First-principles data

r2SCAN with semicore states run on amorphous InGaZnO₄ quenched at 3 K/ps, O atom (bonded to 3 In and 1 Ga at 1.94 to 2.34 Å), sample 4, generated by quenching, no defect introduced (remark: such values missed their lab check; a learned potential made the glass) finished: ¹⁷O quadrupolar coupling constant C_Q = 2.47 MHz